First-principles data

gas-phase reaction Sb(iPr)Cl2 → SbCl2 + iPr by a collision-limit estimate on r2SCAN-D4//PBE0-D3(BJ) (remark: not checked against measurements) -> log10 k∞ (s⁻¹), upper bound, 200 °C -2.3, log10 k∞ (s⁻¹), upper bound, 300 °C 1.5, log10 k∞ (s⁻¹), upper bound, 400 °C 4.2